## ZnTe in F-43m, interstitial H, charge -1, C2v symmetry, atom: the defect's H, with 2 Zn as neighbours
DFT (r2SCAN) results
bond angle Zn-H-Zn: 114 degrees